Computed values

Ti3Sn in Cmcm by DFT-r2SCAN (remark: without LO-TO splitting) => highest phonon wavenumber at q = 0 (without LO–TO splitting) 285 cm⁻¹
V6Sn2O in P-3m1, at the lattice parameters of Ti6Sn2O by DFT (LDA) => N(E) within ~0.2 eV of E_F 0.878 states/eV per atom